Simulation summary

At the r2SCAN level, orthorhombic La$_2$CuAlS$_5$ (Cmc2$_1$, no. 36) (remark: without LO-TO splitting) shows a highest Γ-point phonon frequency of 434 cm⁻¹.
At the r2SCAN+rVV10 level, cubic Au$_3$TaTe$_4$ (P-43m, no. 215) (remark: without LO-TO splitting) shows a highest Γ-point phonon frequency of 190 cm⁻¹.